First-principles data

Compound  Space group  Case  Functional  Remark  Result
the gas-phase dissociative ionization e⁻ + YCp2(SH) → YCp(SH) + Cp⁺ + 2 e⁻  -  -  B2GP-PLYP-D3(BJ)//ωB97X-D3(BJ)  not checked against measurements  Eth (thermochemical, 0 K) 12.99 eV
unmodified RuAl (110) surface  -  ordered monolayer of the carboxylic acid C5H10O2 (R-COOH → RCOO* + ½ H2, R = butyl), grafting density 5.32 molecules/nm², 2 per simulation cell  rev-vdW-DF2  this kind of calculation missed its lab check; r2SCAN+rVV10's magnetism here may be an artefact; such tilts were far too large  average tilt of the tails away from the perpendicular to the surface 38 °
O dangling bond (backed by one Si) with added H near the interface of SiO2 on 3C-SiC(001)  -  d_int = 3.6 Å (in a-SiO2, from interface #1)  DFT-r2SCAN  one site in one model; shallow levels aren't counted; a lower structure may be missing  stable charge across the gap of 3C-SiC 0.00 e
AlH2(acac)* → AlH(acac)* + H* step on the (111) facet of Pt  -  acac: acetylacetonate  harmonic transition-state theory on r²SCAN+rVV10//rev-vdW-DF2  the same calculation in rev-vdW-DF2 missed its lab check on barriers; a pose with a barely broken bond is lower; the saddle is mainly another motion than the bond's breaking  log10(k_rev/s⁻¹) at 300 °C, per site at unit coverages -14.4
In atom inserted into amorphous Zr2Al2O7  -  q = +1, midgap Fermi level, mean over the most stable site in each supercell  PBEsol on r²SCAN geometries  not checked against measurements; a learned potential made the glass  solution energy with respect to elemental bulk In 1.05 eV; solution energy relative to a free In atom -1.68 eV
Al3Ru2  I4/mmm  vacancy-mediated migration of Zn, substitutional on the Al site, paired with V_Al  DFT-r2SCAN  -  Bader atomic charge of zinc in the transition-state configuration -0.14 e; Zn magnetic moment at the saddle point 0 Bohr magnetons; saddle-point relaxation volume -6.6 Å^3; closest Zn-Al contact in the saddle-point configuration 2.52 angstrom; closest Zn-Ru contact in the saddle-point configuration 2.54 angstrom
single Sc dopant replacing a host atom 3.1 Å under the W(100) surface  -  -  rev-vdW-DF2  this method missed its lab check on pure metals  E_sub (Sc replacing W, solid Sc and W as references) 0.10 eV; E_segr from a like site at 4.6 Å depth to this site (negative if exothermic) -0.51 eV
bilayer of boron phosphide on WSSe (S-W-Se from the bottom) sliding from AbA Bc to AbA Ca stacking  -  stacking sequence read from the bottom up, capital letters denote anions, lattice-matched by strain  DFT (LDA)  not checked against measurements  in-plane lattice constant 3.186 angstrom
gaseous Fe(CO)(NO)2  -  name: carbonyldinitrosyliron  B2GP-PLYP-D3(BJ)//ωB97X-D3(BJ)  not checked against measurements  VEA 0.96 eV
AlCo  Pm-3m  equitriaxial tensile stress state  DFT-PBEsol  -  hydrostatic tensile stress at a mean linear strain of 0.8% 4.37 GPa; hydrostatic tensile stress at a mean linear strain of 2% 10.1 GPa; hydrostatic tensile stress at a mean linear strain of 4% 17.7 GPa; hydrostatic tensile stress at a mean linear strain of 6% 23.2 GPa; hydrostatic tensile stress at a mean linear strain of 8% 27.1 GPa; hydrostatic tensile stress at a mean linear strain of 10% 29.8 GPa
amorphous HfO2 with 6.7 OH per nm², then modified (added HCl: 5.0 per nm²)  -  recoil ejection of HfCl3 from the surface, outward-normal kick to the whole HfCl3 group incl. shared ligands, 4 Hf-O and 1 Cl-Hf bonds to the surface, Hf 1.85 Å below the highest atom, 1.19 nm² cell, 0 K  HSE06 on r²SCAN geometries  not checked against measurements; a learned potential made the glass  rigid separation energy of neutral HfCl3 from the surface (no atoms relaxed) 13.72 eV
Sc2O3 (amorphous)  -  one He atom, lowest-energy site in one cell, centered 2.19 Å from the nearest atom of the pristine glass, shortest contact He–O 2.31 Å  PBE0-D3(BJ) on r²SCAN+rVV10 geometries  not checked against measurements; a learned potential made the glass  incorporation energy E_inc (free-gas reference, negative means bound) 0.61 eV
clean Co(0001) single-crystal surface  -  ordered monolayer of the alkyne C12H5F17 (R-C≡CH → RCC* + ½ H2, R = 1H,1H,2H,2H-perfluorodecyl), grafting density 3.81 molecules/nm², 2 per simulation cell  rev-vdW-DF2  not checked against measurements; uncertain by about 0.2 μB  spin moment of the ferromagnetic slab after coating minus that before -1.7 μB per molecule
amorphous In-Ga-Zn-O (In:Ga:Zn = 1:4:1)  -  Zn atom (bonded to 4 O; 2.39 Å from the defect) at interstitial H (charge +1; as a hydroxyl; nearest metals Zn at 2.4 Å, Ga at 2.6 Å, In at 2.7 Å, Ga at 2.9 Å and Ga at 3.3 Å)  LAK on r²SCAN geometries  such values missed their lab check; a learned potential made the glass  ⁶⁷Zn quadrupolar coupling constant C_Q 18.3 MHz
gaseous Pt(CO)3(py)⁺  -  doublet, cation of: tricarbonyl(pyridine)platinum  ωB97X-D3(BJ)  -  largest C–Pt–N bond angle 158 °
theta-Al2O3  -  N-vacancy pair (NO–VAl), charge 0, spin 1, on the Al site with 4 O at a mean 1.77 Å and the O site with 3 Al at a mean 1.83 Å, about Cs symmetry  r²SCAN on HSE06 geometries  such values missed their lab check; not corrected for spin contamination  electron spin dipole-dipole part of the fine-structure parameter D 42347 MHz; magnitude of the transverse zero-field splitting from dipolar spin-spin coupling alone 280 MHz
N2H4* dissociation into NH2NH* + H* on the Ir(111) surface at an acac coverage of 3.1 nm⁻²  -  1.61 nm² cell, acac: acetylacetonate  harmonic transition-state theory on RPBE//rev-vdW-DF2  the layer rearranges into a lower form than its reference; the layer rearranges into a higher form than its reference, and a lower one may exist; the layer has a lower arrangement that the search missed; the barrier may be too high, as the path starts above the reactants' lowest state; the search may have missed a lower arrangement of the layer  log10(k_rev/s⁻¹) at 300 °C, per site at unit coverages 4.9
the reaction SiHCl3* → SiCl3* + H* on Si-terminated TaSi2(10-12) precovered with 15.7 F per nm²  -  1.53 nm² cell  optB88-vdW//rev-vdW-DF2  the same calculation in rev-vdW-DF2 missed its lab check on clean surfaces' barriers; the surface itself rearranges; the layer rearranges into a lower form than its reference; the layer has a lower arrangement that the search missed; counts from the reactant's rearranged layer; the top may be too high, as its layer is in a higher form than the reactant's; the search may have missed a lower arrangement of the layer; may include a further rebuilding of the surface  forward activation barrier from the adsorbed reactant 1.97 eV
Pt(MeCp)Me3 adsorbed on 4H-SiC(0001), with one H on each top Si atom  -  1.02 intact molecules per nm²  r²SCAN+rVV10  -  substrate deformation energy E_def,sub 0.00 eV; adsorbate preparation energy 0.01 eV; interaction energy of the deformed adsorbate and surface -0.43 eV; change in nonlocal dispersion energy on adsorption -0.39 eV
net deposition reaction 3 ZrI4(gas) + 2 SiCl4(gas) + 6 H2(gas) = ZrSi2(solid) + 2 ZrCl4(gas) + 12 HI(gas)  -  -  r²SCAN+rVV10//rev-vdW-DF2  this method missed its lab check, putting depositions too far uphill  reaction energy (electronic) 8.98 eV; Gibbs free energy of reaction at 200 °C and 1 bar partial pressure of each gas 6.31 eV; Gibbs free energy of reaction at 300 °C and 1 bar partial pressure of each gas 5.83 eV; Gibbs free energy of reaction at 400 °C and 1 bar partial pressure of each gas 5.36 eV
hydroxylated monoclinic ZrO2 (-111) facet with 4.5 μ-OH groups per nm²  -  surface Zr atom (bonded to 6 O, and to Cl of the adsorbate; 1.6 Å below the adsorbate-free surface's top heavy atom) beside the adsorbed product of the step O-H* + TaCl5 → O-TaCl4* + HCl, surface coverage 0.75 nm⁻²  PBEsol ΔSCF on r²SCAN+rVV10 geometries  its lab check passed, but had no case like this; its calibration, in a metal, may not carry over; the product may have lower forms; less sure for a transition metal in a compound  binding energy Eb of the zirconium 3d5/2 level with respect to the vacuum level of the surface without adsorbates (calibrated to one measured line) 185.58 eV
zinc blende Si0.5Ge0.5  -  P-vacancy pair (PSi–VGe), ordered alloy, total magnetic moment 0 μB for q = -1 and 1 μB for q = -2  HISS  the same atoms are lower as another defect; a lower electronic state was found; such values missed their lab check  emission linewidth at 0 K for hole capture by the -2 charge state 0.13 eV
InGaZnO4 (amorphous, quench rate = 270 K/ps)  -  O atom (neighbours Zn at 2.01 Å (which has 4 O), Zn at 2.06 Å (4 O), In at 2.21 Å (5 O), In at 2.22 Å (5 O)), undefected host, quenched structure no. 8, broadening width 1 eV, energies corrected to reproduce the experimental peak in ZnO  LAK with a full core hole on r²SCAN geometries  such values missed their lab check; a learned potential made the glass  O K-edge XANES onset energy at σ = 0.25 Mb 531.73 eV; O K-edge XAS centroid (528–548 eV) 538.16 eV; 1st peak energy in O K-XANES (of 3 peaks) 533.2 eV; hν at the 2nd of 3 O K-edge absorption maxima 536.8 eV; position of the 3rd of 3 oxygen K-edge X-ray absorption peaks 542.4 eV
ZnO  -  Cu-N pair (CuZn–NO), charge -1, spin 1/2, about C3v symmetry, nucleus: N with 1 Cu at 1.87 Å and 3 Zn at 1.92 Å, part of the defect, 1.87 Å from the atom with the most spin  DFT-HSE06  -  isotropic ¹⁴N hfcc 20.0 MHz; dipolar hyperfine coupling T of ¹⁴N (A∥ = A_iso + 2T) 8.87 MHz; e²Qq/h (¹⁴N) 1.20 MHz; quadrupole asymmetry parameter 0.00; spin-up minus spin-down electron count in the atom's Voronoi cell 0.183 electrons; s-orbital spin population in the atom's PAW sphere 0.009 electrons
α-quartz SiO2  -  B-K pair (B_Si–K_i), charge 0, atom: B with 4 O at 1.43 to 1.53 Å, part of the defect  HSE06 ΔSCF on r²SCAN geometries  such values missed their lab check, which had only other elements  B 1s XPS chemical shift vs. B on the Si site (q = -1) 1.14 eV
Ti  P63/mmc  non-close-packed step running along [1-100] on the (0001) surface, stepped (11-29) face without reconstruction, monolayer steps, 6.5 Å terrace width, two alternating steps averaged, mean of the 11-coordinate Ti atoms counting bonds up to 3.41 Å  DFT-PBEsol  -  outward displacement from the bulk position normal to the vicinal surface -0.02 angstrom; mean bond strain with respect to the bulk crystal -1.1 %; centre of gravity of the occupied d states referenced to the Fermi energy -1.23 eV
Mo_4 cluster on a 1T-SnS2 monolayer  -  lowest-energy isomer identified, without surface reaction  rev-vdW-DF2  the same calculation in r2SCAN+rVV10 missed its lab check; rests on an intact structure that is metastable against reacting with the surface; a cluster reacted with the surface in this method; the flat form isn't level  per-atom dissociation energy of the supported cluster into isolated adatoms -0.51 eV
intermediate in the gas-phase formation of TaH3I2 and BH2I from TaH2I3 and BH3 via ligand exchange  -  in the singlet state, with the new bonds and those yet to be cleaved  PBE0-D3(BJ)//ωB97X-D3(BJ)  not checked against measurements  ΔH_298 with respect to the isolated reactants -119.0 kJ/mol
hafnon (HfSiO4)  -  B-N pair (BSi–NO), charge -1, spin 1/2, about Cs symmetry, nucleus: Hf with 7 O at 2.12 to 2.30 Å and 1 N at 2.18 Å, 2.18 Å from the atom with the most spin  DD-PBE0 on HSE06 geometries  -  spin-up minus spin-down electron count in the atom's Voronoi cell 0.004 electrons
T-phase (P4mm) BaTiO3 (001) layer between two grounded Pt (001) contacts  -  N = 17 cation planes, TiO2-terminated, fcc Pt with the film's in-plane lattice constant, sharp-interface single-domain model, Al on all terminal cation sites of the top interface, P oriented from the bottom interface toward the top  r²SCAN+rVV10  not checked against measurements; carriers spilled into the film in r2SCAN+rVV10, so barriers and fields reflect a pinned band edge, not the interface  out-of-plane internal field E_int in the film (positive if parallel to the polarization) -1.8 MV/cm
SiH2Cl2 on GaN(10-10) where each outermost Ga holds one OH and each outermost N holds one H  -  1.01 intact molecules per nm²  HSE06-D3//r²SCAN+rVV10  not checked against measurements; at best metastable, as a reacted form is lower in r2SCAN+rVV10  adsorption energy, defined as E(adsorbate/surface) − E(surface) − E(free adsorbate) -0.92 eV
AlN  -  Ca incorporated on the Al sublattice (CaAl), charge +1, spin 1, about Cs symmetry, nucleus: N with 4 Al at 1.86 to 1.91 Å, 2.8 Å from the atom with the most spin, mean of 2 alike  DFT-HSE06  -  nitrogen-14 hyperfine interaction tensor eigenvalue closest to zero 0.42 MHz; ¹⁴N HFC principal value Aii (second largest in magnitude) 0.43 MHz; A(¹⁴N) principal value (largest in magnitude) 5.57 MHz; core spin-polarisation contribution to the ¹⁴N Fermi contact term -1.60 MHz